Crystal  Case  Method  Distance between the gold and sulfur atoms [Å]
gaseous AuS  name: gold monosulfide  ωB97X-D3(BJ)  2.203